First-principles data

At the r2SCAN meta-GGA level, VN (space group Fm-3m) (in shear on (111) along [11-2], other stresses relaxed) (remark: in r2SCAN the structure is unstable, or nearly so, even before it's strained) shows a true (Cauchy) shear stress when sheared by 21% of 27.5 GPa, a true (Cauchy) shear stress when sheared by 24.5% of 32.5 GPa, a true (Cauchy) shear stress when sheared by 28% of 37.1 GPa, a true (Cauchy) shear stress when sheared by 31.5% of 40.7 GPa, a true (Cauchy) shear stress when sheared by 35% of 44.1 GPa and a true (Cauchy) shear stress when sheared by 38.5% of 46.7 GPa.

At the r2SCAN meta-GGA level, cubic magnesium aluminum oxide (MgAl2O4) (space group Fd-3m) (spinel structure, shear on (111) along [1-10], other stresses relaxed) (remark: past the first instability in r2SCAN) shows a true (Cauchy) shear stress when sheared by 28% of 13.9 GPa, a true (Cauchy) shear stress when sheared by 31.5% of 15.8 GPa, a true (Cauchy) shear stress when sheared by 35% of 17.5 GPa, a true (Cauchy) shear stress when sheared by 38.5% of 18.6 GPa, a true (Cauchy) shear stress when sheared by 42% of 18.8 GPa and a true (Cauchy) shear stress when sheared by 43.8% of 18.6 GPa.

At the r2SCAN meta-GGA level, tetragonal niobium trialuminide (NbAl3) (space group I4/mmm) (D0₂₂, (110)[1-10] shear, other stress components relaxed) (remark: past the first instability in r2SCAN) shows a true (Cauchy) shear stress when sheared by 19.2% of 12.7 GPa, a true (Cauchy) shear stress when sheared by 20.2% of 12.8 GPa, a true (Cauchy) shear stress when sheared by 21% of 12.7 GPa, a true (Cauchy) shear stress when sheared by 21.9% of 12.6 GPa, a true (Cauchy) shear stress when sheared by 22.8% of 12.1 GPa and a true (Cauchy) shear stress when sheared by 24.5% of 11.0 GPa.

At the r2SCAN meta-GGA level, cubic niobium metal (Nb) (space group Im-3m) (sheared along [001] on (110), cell otherwise free to relax) (remark: the structure may change to another form before the highest stress; past the first instability in r2SCAN) shows a true (Cauchy) shear stress when sheared by 35% of 15.7 GPa, a true (Cauchy) shear stress when sheared by 38.5% of 16.2 GPa, a true (Cauchy) shear stress when sheared by 40.2% of 16.0 GPa and a true (Cauchy) shear stress when sheared by 42% of 15.5 GPa.